Simulation summary

* Rb2TlI3 (P-3m1): hybrid DFT (HSE06) calculated E_gap 3.94 eV
* BaPdH3 (Pm-3m): BEEF-vdW cell volume per atom 13.0 Å³ per atom